Calculated properties

hexagonal ZnWN$_{2}$ (P6$_{3}$/mmc) / DFT (r2SCAN) / net magnetic moment 0.00 μB/atom
orthorhombic Ag$_{2}$Zn$_{3}$O$_{4}$ (Pmmm) / DFT (r2SCAN) / net magnetic moment 0.00 μB/atom
W3Mo4Mn (Im-3m) / DFT (r2SCAN) / net magnetic moment 0.31 μB/atom
trigonal V$_{2}$Cr$_{3}$Si (P$\bar{3}$m1) / DFT (r2SCAN) / net magnetic moment 0.65 μB/atom
BiInO4 (P21/c) / DFT (r2SCAN) / net magnetic moment 0.00 μB/atom
cubic Cu$_{2}$ZnO$_{4}$ (Fd$\bar{3}$m) / DFT (r2SCAN) / net magnetic moment 0.57 μB/atom
La2Tc3O9 (C2/c) / hybrid DFT (HSE06) / net magnetic moment 0.00 μB/atom
tetragonal CoIr$_{3}$ (I4/mmm) / DFT (r2SCAN) / net magnetic moment 0.66 μB/atom
Ta4Mo8Ga3AlB16 (Pmmm) / DFT (r2SCAN) / net magnetic moment 0.00 μB/atom
tetragonal MoRh$_{2}$Cu (I4/mmm) / DFT (r2SCAN) / net magnetic moment 0.00 μB/atom
orthorhombic HfFe$_{4}$Si$_{2}$ (Pnnm) / DFT (r2SCAN) (remark: the magnetic order is undecided) / net magnetic moment 0.00 μB/atom
trigonal PdVSe$_{4}$ (P$\bar{3}$m1) / DFT (r2SCAN) (remark: the magnetic order is undecided) / net magnetic moment 0.20 μB/atom
monoclinic SnSi$_{6}$ (P2$_{1}$/m) / DFT (r2SCAN) / net magnetic moment 0.00 μB/atom
trigonal BaSnMoO$_{6}$ (P312) / DFT (r2SCAN) / net magnetic moment 0.00 μB/atom
rhombohedral ZrTa$_{2}$O$_{7}$ (R$\bar{3}$m) / r2SCAN+rVV10 / net magnetic moment 0.00 μB/atom
monoclinic Sr$_{2}$Pb$_{2}$MnFeTaWO$_{12}$ (Cc) / DFT (r2SCAN) / net magnetic moment 0.00 μB/atom
rhombohedral Ba$_{5}$Pb$_{2}$Te$_{4}$ (R$\bar{3}$m) / optB86b-vdW / net magnetic moment 0.00 μB/atom
tetragonal CoAl$_{2}$Se$_{4}$ (I$\bar{4}$) / r2SCAN+rVV10 / net magnetic moment 0.00 μB/atom
MnFe3AlB4 (P42mc) / DFT (r2SCAN) / net magnetic moment 0.80 μB/atom
ZnCrF4 (P-1) / r2SCAN+U / net magnetic moment 0.00 μB/atom
rhombohedral SrCoMnN$_{2}$ (R3) / DFT (r2SCAN) (remark: the magnetic order is undecided) / net magnetic moment 0.27 μB/atom
orthorhombic Bi$_{2}$TaO$_{5}$ (Immm) / r2SCAN+rVV10 / net magnetic moment 0.10 μB/atom
ZrRuO4 (P21212) / DFT (r2SCAN) / net magnetic moment 0.00 μB/atom
hexagonal Y$_{5}$B (P6$_{3}$/mmc) / DFT (r2SCAN) (remark: the magnetic order is undecided) / net magnetic moment 0.16 μB/atom
Rh2Si2Se (P21) / r2SCAN+rVV10 / net magnetic moment 0.00 μB/atom
monoclinic boron oxide (P2$_{1}$/m) / DFT (r2SCAN) / net magnetic moment 0.00 μB/atom
orthorhombic GeB$_{2}$Se$_{5}$ (Pmmn) / r2SCAN+rVV10 / net magnetic moment 0.00 μB/atom
Bi2NiO5 (P212121) / r2SCAN+U+rVV10 / net magnetic moment 0.00 μB/atom
Mg4Ni2GeO8 (I4/mmm) / DFT (r2SCAN) / net magnetic moment 0.00 μB/atom
MgB2O4 (I-4) / DFT (r2SCAN) / net magnetic moment 0.00 μB/atom
monoclinic SrGe$_{2}$O$_{4}$ (P2$_{1}$/c) / DFT (r2SCAN) / net magnetic moment 0.00 μB/atom
rhombohedral NiHfO$_{3}$ (R3c) / r2SCAN+U / net magnetic moment 0.00 μB/atom